Task: estimate the HSE06 result for Hf2N2S (Immm).
Answer: calculated least direct gap 3.20 eV

Q: What does r2SCAN+rVV10 give for NaTbCl$_4$ (#2)?
A: The density is 3.66 g/cm³ and the energy above competing phases is 3 meV/atom.

Task: estimate the r2SCAN result for the (13$\bar{4}$1) SrNi$_{12}$B$_6$ surface (#166) (spin-unpolarized).
Answer: work function 4.7 eV

Task: estimate the r2SCAN+D4 result for GeS (#1).
Answer: energy above competing phases 33 meV/atom

Q: What does r2SCAN give for the (101) Ca$_2$Pt$_2$Cd surface (#71)?
A: The surface energy is 1.0 J/m².

Task: estimate the HSE06 result for Ba2ZnF6 (Cmce).
Answer: calculated least direct gap 7.42 eV

Q: What does PBE-D4 give for ZIF (M = Zn, 2-position = H, 4,5-positions = F)?
A: The refractive index is 1.288, the static permittivity is 2.12 and the largest sphere that fits is 11.6 Å.

Task: estimate the the study of doping limits (r2SCAN+rVV10, against HSE06's band edges) result for wurtzite BeTe (P63mc).
Answer: p-type doping limit above the valence-band top -1.07 eV and n-type doping limit below the conduction-band bottom 0.99 eV